First-principles data

r²SCAN run on MoS₂, two-dimensional structure, biaxial in-plane strain ε = -2% finished: WF = 5.85 eV